DFT results

compound & symmetry & system & functional & largest long-lived local moment along one axis in paramagnetic DMFT [μB] & largest instantaneous local magnetic moment along one axis from DMFT [μB] \\
\hline
Mn$_{2}$O$_{3}$ (manganese sesquioxide) & No. 148 & double counting: following, kelvin: 600 & PBEsol+DMFT at 600 K, paramagnetic & 4.8 & 4.81 \\